Simulation summary

According to HISS, the (110) surface of SrSbS2I (P21/m) (12.6 Å film) has an electron affinity of 3.74 eV.